Calculated properties

According to r2SCAN, MgRuSbO6 in P42nm has a separation of the two highest valence bands in the VBM spin channel of 0.02 eV.

According to r2SCAN, orthorhombic Co$_{3}$Ga$_{4}$Mg$_{2}$ in Fmmm has a V/N of 14.7 Å^3/atom.

At the r2SCAN+rVV10 level, rhombohedral IInPbSe in R3m shows a ΔH$_{f}$ of -0.54 eV per atom.

At the r2SCAN level, tetragonal Y2MnGa10 in I4/mmm shows a resistivity × MFP, worst axis of 29.9 ×10⁻¹⁶ Ω m² and a current spin polarization of -1 %.

According to r2SCAN, monoclinic CaGe$_{2}$LaRh in C2/m has a single-crystal elastic constant C44 of 45.3 GPa, a single-crystal elastic constant C55 of 42.3 GPa, a single-crystal elastic constant C66 of 21.3 GPa, a single-crystal elastic constant C15 of -2.8 GPa, a single-crystal elastic constant C25 of -10.0 GPa and a single-crystal elastic constant C35 of -15.6 GPa.

At the r2SCAN level, tetragonal BiPd$_{5}$Si in P4/mmm shows a real permittivity ε′ at 633 nm of -6.4 and an ε$_{2}$ at 633 nm of 22.

At the r2SCAN level, tetragonal AlRuY$_{2}$ in P4/mmm shows an unscreened Drude plasma energy of 4.64 eV, a minimum unscreened ħω_p over polarizations of 4.46 eV, a ħω of the lowest plasmon of 12.75 eV, a solar-weighted absorptance of an optically thick sample of 46 %, a daylight transmission at 10 nm thickness of 25 % and a width of the hyperbolic region of 0.00 eV.

According to HSE06, monoclinic C$_{9}$H$_{9}$Br$_{2}$CuN$_{2}$ in C2/m has a calculated bandgap energy of 1.22 eV.